According to r²SCAN, Zr(CO3)(OH)2 in P21 has a magnetization M of 0.00 μB per atom.
According to r2SCAN+rVV10, K1 O3 W1 in Pm-3m, no. 221 has a magnetization M of 0.00 μB per atom.
At the r²SCAN level, Cs2I in P42/mnm shows a magnetization M of 0.20 μB per atom.
According to HSE06, Pb$_{2}$O$_{3}$ (lead sesquioxide) in R3c, no. 161 has a magnetization M of 0.00 μB per atom.
According to r2SCAN+U, Mn3 O25 P6 Si2 in R-3c, no. 167 has a magnetization M of 0.00 μB per atom.
According to PBEsol, V5W4S in Cmcm has a magnetization M of 0.00 μB per atom.
At the HSE06+D3 level, Ca1 Ni1 Sb2 in I-42d, no. 122 shows a magnetization M of 0.00 μB per atom.
According to rev-vdW-DF2, BiCuS2 in Pnma has a magnetization M of 0.00 μB per atom.
According to r²SCAN, alpha-tungsten disilicide has a magnetization M of 0.00 μB per atom.
According to r2SCAN+D4, Nb7S2 in I4/mmm has a magnetization M of 0.00 μB per atom.
At the PBEsol level, Pd2Al5 in I4/mmm shows a magnetization M of 0.00 μB per atom.
At the r²SCAN level, La2OsSe in R-3m shows a magnetization M of 0.00 μB per atom.
According to r²SCAN, Bi$_{2}$O$_{3}$ (bismuth oxide) in P-1, no. 2 has a magnetization M of 0.00 μB per atom.
At the r²SCAN level, N5 Ti2 V4 in Cmmm, no. 65 shows a magnetization M of 0.00 μB per atom.
At the HSE06+D3 level, Mo17ReS36 in P-6m2 shows a magnetization M of 0.00 μB per atom.
According to r²SCAN, B2 Ge1 O4 in Pbcn, no. 60 has a magnetization M of 0.00 μB per atom.